DFT results

| compound | space group | theory | crystallographic density D_x [g cm⁻³] | energy above the convex hull of competing phases [meV per atom] | crystal binding energy relative to isolated atoms [eV/atom] | DOS at the Fermi level [per eV per atom] |
|---|---|---|---|---|---|---|
| Cr2CoB2 | Cmmm | r2SCAN | 6.78 | 39 | 5.12 | 0.43 |
| Co3Al | Pm-3m | r2SCAN | 7.35 | 102 | 4.59 | 0.55 |